{"formula": "Mg3SiGe2N6", "sg": "P31m", "xc": "GLLB-SC", "electron effective mass [m_e]": 0.24}
{"formula": "cubic ordered CuBr0.25Cl0.75", "sg": "P-43m, no. 215", "xc": "DFT-r2SCAN", "E_form [eV per atom]": -0.52}
{"formula": "rhombohedral InGaNAs", "sg": "R3m, no. 160", "xc": "PET-MAD-S 1.6 (machine-learned potential)", "G_Hill [GPa]": 44.41, "modulus of elasticity (Hill average) [GPa]": 114.3, "elastic tensor component C11 [GPa]": 160.0, "elastic tensor component C12 [GPa]": 53.70, "elastic tensor component C13 [GPa]": 48.18, "elastic tensor component C33 [GPa]": 186.0}
{"formula": "trigonal HfZrS3Te", "sg": "P3m1, no. 156", "case": "S-site As (AsS) (site 3 of 3), 16.7% As doping", "xc": "rev-vdW-DF2", "N(E) within ~0.4 eV of EF [states/eV per atom]": 0.329}
{"formula": "cubic Ca3Ag", "sg": "Pm-3m, no. 221", "xc": "DFT-r2SCAN", "remark": "doubtful", "N(E) within ~0.4 eV of EF [states/eV per atom]": 0.885}
{"formula": "hexagonal Pd2Ge", "xc": "SevenNet-l3i5 (machine-learned potential)", "mean atomic volume [Å^3/atom]": 15.5}
{"formula": "trigonal GaAs", "sg": "P-3m1, no. 164", "case": "neutral As monovacancy (VAs), 36-atom cell, As-rich growth conditions", "xc": "MACE-MPA-0 (machine-learned potential)", "E_form [eV]": 0.30}
{"formula": "thortveitite-type Mg2As2O7", "sg": "C2/m", "case": "(110) surface, 15.3 Å film", "xc": "DFT-PBE", "EA [eV]": 4.14}
{"formula": "tetragonal PbSe", "sg": "I4/mmm, no. 139", "case": "Pb-site Au (AuPb), 6.25% Au doping, +1% biaxial strain in the (001) plane", "xc": "DFT-PBEsol", "unit-cell parameter a [Å]": 4.407, "c [Å]": 5.987, "mean distance between the dopant and its 6 nearest neighbours [Å]": 2.967, "ΔV_atom/V_atom [%]": -1.388}
{"formula": "cubic Cu2O", "sg": "Pn-3m, no. 224", "case": "Cu-site Pd (PdCu), site fraction 1/32", "xc": "DFT-PBEsol", "remark": "doubtful: it includes the strain energy of another functional's geometry", "substitution energy [eV]": 0.48}
{"formula": "rock salt NbC", "sg": "Fm-3m, no. 225", "xc": "DFT-PBEsol", "N(E) within ~0.2 eV of EF [states/eV per atom]": 0.360, "Fermi-surface average of vF [10⁵ m/s]": 8.202}
{"formula": "gray antimony (Sb)", "case": "substitutional Si (SiSb), site fraction 1/32", "xc": "DFT-r2SCAN", "unit-cell parameter a [Å]": 4.305, "c [Å]": 11.61, "mean distance between the dopant and its 3 nearest neighbours [Å]": 2.706, "ΔV_atom/V_atom [%]": -1.834}
{"formula": "tetragonal Ga2Al2PSb3", "sg": "P-4m2, no. 115", "xc": "DFT-PBEsol", "mean atomic volume [Å^3/atom]": 26.7}
{"formula": "orthorhombic ordered Ge0.5Si0.5O2", "sg": "Cmmm, no. 65", "case": "(010) face, 6.2 Å thick film", "xc": "PBE0@PBE", "valence band maximum below the vacuum level [eV]": 9.73}
{"formula": "Re2N", "sg": "P63/mmc", "xc": "DFT-r2SCAN", "N(E) within ~0.4 eV of EF [states/eV per atom]": 0.366}
{"formula": "monoclinic ZrAl3", "sg": "C2/m, no. 12", "case": "Zr-site Hf (HfZr), site fraction 1/8", "xc": "DFT-PBEsol", "substitution energy [eV]": 0.37}